Calculated properties

hexagonal gallium(III) nitride, (V(N) + In(Ga)) complex, charge +2, spin 1/2, about Cs symmetry, nucleus: Ga with 4 N at 1.94 to 1.95 Å, 3.29 Å from the atom with the most spin, mean of 2 alike / r2SCAN on HSE06 geometries (remark: the sign means little, as η is near 1) / ⁶⁹Ga quadrupole coupling constant: 5.14 MHz
beta-Ga2O3 (space group C2/m), In on Ga's site next to S on O's site, charge +1, spin 1/2, on the O site with 3 Ga at a mean 1.91 Å and the Ga site with 6 O at a mean 2.00 Å, about C1 symmetry, nucleus: Ga with 4 O at 1.81 to 1.89 Å, 2.88 Å from the atom with the most spin / HSE06 hybrid DFT (remark: this charge is never the stable one) / ⁶⁹Ga quadrupole coupling constant: 19.1 MHz / nuclear quadrupole coupling asymmetry η: 0.74 / Voronoi atomic spin population ρ: -0.005 electrons / l = 0 projected spin population in the atom's PAW sphere: -0.002 electrons / atomic p spin population ρ_p (PAW sphere): -0.005 electrons / atomic d spin population ρ_d (PAW sphere): -0.001 electrons